Computed values

LaInGe2 in No. 105 by r2SCAN meta-GGA → first-neighbor distance r(Ge–Ge) 2.78 Å, minimum In–Ge interatomic distance 2.90 Å, minimum La–Ge interatomic distance 3.17 Å
La4P3 in No. 220 by r²SCAN+rVV10 → minimum La–P interatomic distance 2.96 Å